First-principles data

[r2SCAN] ZrMnRuRh (F-43m, no. 216): closest Mn–Ru contact distance = 2.73 Å, closest Zr–Rh contact distance = 2.73 Å, closest Zr–Ru contact distance = 2.73 Å
[r2SCAN] potassium bismuthate (Pn-3, no. 201): electric field gradient Vzz at Bi = 10.5 ×10²¹ V/m², EFG asymmetry (Bi) = 0.12, absolute value of eQV_zz/h at the bismuth nucleus = 108 MHz, highest nuclear quadrupole resonance frequency of bismuth = 17.9 MHz
[r²SCAN+rVV10] C2H8Cl5Hg2N (P21/c, no. 14): occupation n_2p per C atom = 3.2, C 2p-band center vs. VBM (occupied states) = -4.64 eV, occupation n_3p per Cl atom = 5.6, Cl 3p-band center vs. VBM (occupied states) = -1.63 eV
[r2SCAN] Pd8CuZn2 (C2/m, no. 12): interband imaginary permittivity ε″ at 3 eV = 11, interband imaginary permittivity ε″ at 5 eV = 5.4
[r²SCAN+rVV10] aluminum monoselenide (C2/m, no. 12): calculated E_gap = 1.89 eV
[r2SCAN] Zr2Co3Cu4 (Fmmm): plasma frequency = 3.36 eV, r.m.s. Fermi speed = 3.18 ×10⁵ m/s, figure of merit ρ0λ = 15.2 ×10⁻¹⁶ Ω m², plasma frequency along the direction where it is lowest = 3.14 eV, largest intraband plasma frequency = 3.55 eV, product of resistivity and electron mean free path along the most favourable axis = 14.1 ×10⁻¹⁶ Ω m²
[r²SCAN+rVV10 shifted to the HSE06 gap] Cs2CuAuCl6 (I4/mmm, no. 139): refractive index for 589 nm light polarised normal to the c axis = 0.95, index of refraction along c at a wavelength of 589 nm = 2.01
[r2SCAN] MnCuAuGa (F-43m, no. 216): magnetization M = 1.02 Bohr magnetons per atom
[r2SCAN] Ba5Sr (Cm): occupation n_5p per Ba atom = 6.0, occupied Ba 5p band centre relative to EF = -14.71 eV
[r²SCAN shifted to the HSE06 gap] LiEuPS4 (I41/acd, no. 142): calculated blueshift of the absorption onset from the bandgap = 0.05 eV, direct absorption edge (α = 10 μm⁻¹) = 2.87 eV, coefficient of direct absorption for 589 nm light = 0.00 per μm, ideal solar cell efficiency η (thickness L = 0.5 μm, direct absorption) = 11.1 %
[r2SCAN] Sr2Pt2Si (C2/c): volume-normalized absorption cross section of a small nanosphere in water (400–700 nm) = 22 μm²/μm³, volume-normalized absorption cross section of a small nanosphere in water (700–1350 nm) = 4.5 μm²/μm³
[r2SCAN] MgZrRhCu (F-43m, no. 216): interband imaginary permittivity ε″ at 0.5 eV = 94, interband imaginary permittivity ε″ at 0.75 eV = 36, interband imaginary permittivity ε″ at 1 eV = 18, interband imaginary permittivity ε″ at 1.25 eV = 11, interband imaginary permittivity ε″ at 1.5 eV = 8.6, interband imaginary permittivity ε″ at 2 eV = 9.9
[r²SCAN+U] Mn3V2Si3O12 (P-1, no. 2): effective hole mass 20° away from the [111] direction = 4.7 m0, hole effective mass at 2° from the c axis = 5.6 m0, effective hole mass 3° away from the [1−10] direction = 11 m0
[r²SCAN+rVV10] Li2Ge3Br8 (C2/m, no. 12): electron density-of-states effective mass = 0.56 m0, effective density of states in the conduction band at 300 K = 1.1e+19 cm⁻³, energy distance from the lowest conduction band to the next = 0.57 eV, mh = 1.3 m0, valence-band density-of-states effective mass = 2.0 m0, Nv at 300 K = 6.9e+19 cm⁻³
[HSE06] PbV2(P2O7)2 (P-1, no. 2): calculated E_gap = 3.19 eV
[r²SCAN+rVV10] C18H20CuN4O6 (P-1, no. 2): occupation n_2p per C atom = 2.6, C 2p-band center vs. VBM (occupied states) = -5.23 eV, occupation n_2p per O atom = 4.6, O 2p-band center vs. VBM (occupied states) = -4.09 eV